Simulation summary

At the PBEsol+U level, TaVO5 (Pmn21) (remark: doubtful) shows an electron band mass of 1.26 m_e.
According to SCAN, cubic perovskite MgTiO3 has an electron band mass of 0.34 m_e.
According to DFT (PBE), ordered Ga0.5In0.5N (R-3m) has an electron band mass of 0.28 m_e.
At the DFT (PBEsol) level, GaAl2N3 (P63mc) shows an electron band mass of 0.26 m_e.
At the DFT (r2SCAN) level, La2Ti2O7 (Cmc21) (+2.4% shear strain between [010] and [100]) shows an electron band mass of 1.57 m_e.
According to optB88-vdW, ordered MoS0.75SeTe0.25 (P3m1) (remark: doubtful: the gap is so narrow that the bands may be inverted) has an electron band mass of 0.62 m_e.
According to AM05, ScInO3 (R3c) (6 GPa) has an electron band mass of 0.40 m_e.
At the DFT (PBE) level, polar orthorhombic ZrO2 (remark: doubtful) shows an electron band mass of 2.18 m_e.
At the DFT (PBEsol) level, CsPbBrCl2 perovskite (P4/mmm) (under uniaxial strain of +2.25% in the [001] direction) shows an electron band mass of 0.21 m_e.
According to DFT (r2SCAN), Cu2Cd3Sn3O8 (C2) has an electron band mass of 0.52 m_e.
According to GLLB-SC, ordered Hf0.25Zr0.5Ti0.25O2 (P2) (+1.5% shear, axes [010] and [001]) has an electron band mass of 1.25 m_e.
At the rSCAN level, LaLuAl2O6 (P4/mmm) (1.5 GPa) shows an electron band mass of 0.53 m_e.
At the mBJ level, anhydrite (CaSO4) (uniaxially strained by +1.6% along [100], zero transverse strain) shows an electron band mass of 2.80 m_e.
At the DFT (PBE) level, GaBP2 (P3m1) shows an electron band mass of 0.33 m_e.
According to DFT (PBE), a two-dimensional crystal of ZrSn2S3Se3 (lattice fixed to that of TiSn2S3Se3) has an electron band mass of 0.38 m_e.
At the DFT (PBE) level, MgInAlO4 (R3m) (under uniaxial strain of +2% in the [1-100] direction) shows an electron band mass of 0.30 m_e.
At the PW91 level, La4N2Te3 (Pnnm) shows an electron band mass of 0.65 m_e.
At the r2SCAN+D3(BJ) level, alpha-LiAlO2 (R-3m) shows an electron band mass of 0.52 m_e.
At the PW91 level, ordered Sc0.25Ga0.25Al0.5N (Cm) shows an electron band mass of 0.28 m_e.
According to PBE+D3, NaTlSb2Te4 (C2/m) has an electron band mass of 0.15 m_e.
At the DFT (PBEsol) level, SrAl2Se4 (Cccm) (on the lattice of SrGa2Se4) shows an electron band mass of 0.21 m_e.
According to PBE+D3, Cs2LuAgI6 (Fm-3m) has an electron band mass of 0.21 m_e.
According to PW91, a sheet of CdI2 (+2% biaxial strain in its plane) has an electron band mass of 0.52 m_e.
According to DFT (PBE), Li2ZrTeO6 (R3) has an electron band mass of 0.78 m_e.
At the DFT-LDA level, Y3In5N8 (Cmm2) shows an electron band mass of 0.18 m_e.
At the DFT (PBEsol) level, BaCaO2 (P-6m2) shows an electron band mass of 0.61 m_e.
According to PBE+D3, LaCuSTe (P21/c) (under biaxial strain of +1.5% in the (010) plane, other dimensions fixed) has an electron band mass of 0.28 m_e.
At the DFT (r2SCAN) level, ScPb2NbO6 (Pmm2) (remark: doubtful) shows an electron band mass of 0.99 m_e.
According to r2SCAN+rVV10, ordered Sn0.2Ge0.8S0.2Te0.8 (R3m) has an electron band mass of 0.21 m_e.
According to DFT (PBEsol), ZnInGaTe4 (C2) (remark: doubtful: it relaxed to a cell whose proportions differ from the given one's by over 8%) has an electron band mass of 0.09 m_e.
According to DFT (PBEsol), ilmenite-type MgGeO3 (R-3) (2.5 GPa) has an electron band mass of 0.34 m_e.
According to DFT (PBEsol), ordered PbZr0.5Ti0.5O3 (I4mm) (+2% isotropic strain within the (001) plane) (remark: doubtful) has an electron band mass of 0.86 m_e.